DFT results

B3LYP-D4/C-PCM with no outer waters predicts that aqueous [Pb(C3H3O4)(H2O)3]⁺ (roughly square pyramidal, singlet, ligand bound by 2 carboxyl O, protonated at carboxyl O; ligand, in any protonation state: malonate) has a shortest bond length from Pb to the ligand's carboxyl O of 2.438 Å, a longest bond length from Pb to the ligand's carboxyl O of 2.698 Å, a shortest bond length from Pb to water of 2.550 Å and a longest bond length from Pb to water of 2.627 Å.